First-principles data

At the LDA level, ZrCoNiCu (Pmmm) (on the lattice of TiCoNiCu) shows an electronic DOS in a window of about ±0.2 eV centered on the Fermi energy of 0.187 states/eV per atom, an average electron speed at the Fermi level of 4.232 10⁵ m/s and a max. atomic spin moment ms of 0.000 μB.
At the HSE06 level, MnCoPtAu6 (Cm) (remark: doubtful: the cells may be in different spin or electronic states, so their differences needn't come from the stated change) shows an electronic DOS in a window of about ±0.2 eV centered on the Fermi energy of 0.264 states/eV per atom and a spin polarization near EF of -12.29 %.
At the PBEsol level, SrAg2Si2 (I4/mmm) (+1% biaxial strain in the (001) plane) shows an electronic DOS in a window of about ±0.2 eV centered on the Fermi energy of 0.309 states/eV per atom, a strain energy Es of 1.274 meV per atom and an average in-plane stress (σxx + σyy)/2 (tensile > 0) of 1.089 GPa.
According to PBEsol, Ta2Ru (C2/m) has an electronic DOS in a window of about ±0.2 eV centered on the Fermi energy of 0.701 states/eV per atom.
According to PBEsol, V2MoNi (P4/mmm) (at 6 GPa) has an electronic DOS in a window of about ±0.2 eV centered on the Fermi energy of 1.234 states/eV per atom and an average electron speed at the Fermi level of 2.510 10⁵ m/s.
At the PBEsol level, Sb4SSe5 (C2/m) (-3.6% biaxial strain in the (001) plane, other dimensions held) shows an electronic DOS in a window of about ±0.2 eV centered on the Fermi energy of 0.201 states/eV per atom, a strain energy Es of 23.38 meV per atom and an average in-plane stress (σxx + σyy)/2 (tensile > 0) of -4.008 GPa.
At the PBEsol level, MgZnSiAl2 (I4mm) (+1% uniaxial strain along [110]) shows an electronic DOS in a window of about ±0.2 eV centered on the Fermi energy of 0.320 states/eV per atom, a strain energy Es of 0.333 meV per atom and a longitudinal stress in uniaxial tension (+) or compression (−) of 0.684 GPa.
According to PBEsol, Y3Co2Pb3 (C2/m) (on the lattice of Y3Co2Sn3) has an electronic DOS in a window of about ±0.2 eV centered on the Fermi energy of 0.682 states/eV per atom.
According to r²SCAN+rVV10, YFeIrSi2 (I-4m2) (+2% biaxial strain in the (001) plane, other dimensions held) has an electronic DOS in a window of about ±0.2 eV centered on the Fermi energy of 0.396 states/eV per atom, a strain energy Es of 15.77 meV per atom and an average in-plane stress (σxx + σyy)/2 (tensile > 0) of 7.827 GPa.
According to r2SCAN, La2CrRu3P4 (P-4m2) (remark: doubtful) has an electronic DOS in a window of about ±0.2 eV centered on the Fermi energy of 0.514 states/eV per atom.
According to LDA, Co2AuCu2In (P3m1) (at 4 GPa) has an electronic DOS in a window of about ±0.2 eV centered on the Fermi energy of 1.095 states/eV per atom, a spin polarization near EF of -58.01 % and a max. atomic spin moment ms of 0.974 μB.
According to WC, Co2AlSi2 (P-3m1) (+3.38% shear strain between [1-100] and [11-20]) has an electronic DOS in a window of about ±0.2 eV centered on the Fermi energy of 0.293 states/eV per atom.
According to v2-sregTM, LaCeNi2Bi2 (P-4m2) has an electronic DOS in a window of about ±0.2 eV centered on the Fermi energy of 0.489 states/eV per atom, a spin polarization near EF of 66.96 % and a max. atomic spin moment ms of 0.816 μB.
According to HSE06, Y3NiZn2Al3 (P-62m) (+1% uniaxial strain along [0001]) has an electronic DOS in a window of about ±0.2 eV centered on the Fermi energy of 0.399 states/eV per atom.
According to r2SCAN, Zr2VN3 (Immm) (-0.5% uniaxial strain along [100]) has an electronic DOS in a window of about ±0.2 eV centered on the Fermi energy of 0.341 states/eV per atom, a spin polarization near EF of 29.66 % and a max. atomic spin moment ms of 1.918 μB.
According to PBEsol, Zr6PtAl2 (P-62m) has an electronic DOS in a window of about ±0.2 eV centered on the Fermi energy of 1.074 states/eV per atom.
According to OFR2, InCoSb (F-43m) has an electronic DOS in a window of about ±0.2 eV centered on the Fermi energy of 0.657 states/eV per atom and an average electron speed at the Fermi level of 4.879 10⁵ m/s.
At the PBEsol level, RuGe (C2/m) (+2% uniaxial strain along [001]) shows an electronic DOS in a window of about ±0.2 eV centered on the Fermi energy of 0.786 states/eV per atom.
According to rev-vdW-DF2, Nb2CS2 (R-3m) (+1.6% uniaxial strain along [11-20]) has an electronic DOS in a window of about ±0.2 eV centered on the Fermi energy of 0.328 states/eV per atom, a strain energy Es of 3.045 meV per atom and a longitudinal stress in uniaxial tension (+) or compression (−) of 3.859 GPa.
At the WC level, Sc2AgZn (Cmcm) shows an electronic DOS in a window of about ±0.2 eV centered on the Fermi energy of 0.877 states/eV per atom.
According to PBEsol, RhNiAl (P3m1) has an electronic DOS in a window of about ±0.2 eV centered on the Fermi energy of 1.172 states/eV per atom, a spin polarization near EF of -7.41 %, a max. atomic spin moment ms of 0.308 μB, a VRH shear modulus G of 91.04 GPa, a modulus of elasticity (Hill average) of 233.6 GPa and a C11 of 303.1 GPa.
According to LDA (VWN), RuRhCo (Pmm2) has an electronic DOS in a window of about ±0.2 eV centered on the Fermi energy of 1.468 states/eV per atom, a spin polarization near EF of -7.54 % and a max. atomic spin moment ms of 1.466 μB.
According to r²SCAN+SOC, Hf3B4 (Immm) (at 15 GPa) has an electronic DOS in a window of about ±0.2 eV centered on the Fermi energy of 0.333 states/eV per atom.
According to PBEsol, HfAlGa2 (P4/mmm) has an electronic DOS in a window of about ±0.2 eV centered on the Fermi energy of 0.427 states/eV per atom, an average electron speed at the Fermi level of 7.759 10⁵ m/s, a VRH shear modulus G of 43.13 GPa, a modulus of elasticity (Hill average) of 114.3 GPa, a C11 of 143.6 GPa and a C12 of 91.51 GPa.